Simulation summary

At the PBE level, ErFe4Co5Ge4 (space group I4/mcm) shows a formation energy of -0.24 eV/atom.
At the PET-OMat-S (machine-learned potential) level, Hf2CH (space group R-3m) shows a formation energy of -0.68 eV/atom.
At the PW91 level, MnTaC2 (space group Amm2) (remark: doubtful: it includes the strain energy of another functional's geometry) shows a formation energy of 0.47 eV/atom.
At the WC level, PtCuAl4 (space group P4/mmm) (remark: doubtful: it includes the strain energy of another functional's geometry) shows a formation energy of -0.34 eV/atom.
At the LDA level, Au2InAs (space group Pmn21) shows a formation energy of -0.04 eV/atom.
According to optB88-vdW, Ga2B3As5 (space group R3m) has a formation energy of 0.08 eV/atom.
At the PET-OMat-S+D3(BJ) (machine-learned potential) level, InGa3Te2Se2 (space group P3m1) shows a formation energy of -0.37 eV/atom.
According to rev-vdW-DF2, Sc6Se2Te7 (space group C2/m) has a formation energy of -1.30 eV/atom.
According to PBE+U, SrTlVF6 (space group P-31c) has a formation energy of -3.27 eV/atom.
According to MACE-MPA-0 (machine-learned potential), Hg2ZnS3 (space group P3m1) has a formation energy of -0.33 eV/atom.
According to LDA, In7GaTe4Se4 (space group Pm) (remark: doubtful: it includes the strain energy of another functional's geometry) has a formation energy of -0.38 eV/atom.
According to PBE, AuGaSeTe (space group I2_12_12_1) (remark: doubtful: it includes the strain energy of another functional's geometry) has a formation energy of -0.27 eV/atom.